Calculated properties

When ZrTi3N4 in Cmmm is calculated with DFT (r2SCAN), the shear modulus G is 183 GPa and the modulus of elasticity in tension is 451 GPa. We ran DFT (r2SCAN) on La3AlSe6 in Cmc21 and found that its shear modulus G is 21 GPa and its modulus of elasticity in tension is 56 GPa. When KNiVS4 in #136 is calculated with r²SCAN+rVV10, the shear modulus G is 9 GPa and the modulus of elasticity in tension is 24 GPa. We ran r²SCAN+rVV10 on PbAu7TcSb7F48 in #2 and found that its shear modulus G is 10 GPa and its modulus of elasticity in tension is 26 GPa. When Hf3TaWSi3N in #182 is calculated with DFT (r2SCAN), the shear modulus G is 137 GPa and the modulus of elasticity in tension is 339 GPa. When K2Sc6Te9 in P-31m is calculated with r²SCAN+rVV10, the shear modulus G is 21 GPa and the modulus of elasticity in tension is 53 GPa. We ran DFT (r2SCAN) on VRh4Zn4Ga in #38 and found that its shear modulus G is 59 GPa and its modulus of elasticity in tension is 160 GPa. We ran DFT (r2SCAN) on Cu6ZnO8 in #225 and found that its shear modulus G is 36 GPa and its modulus of elasticity in tension is 99 GPa.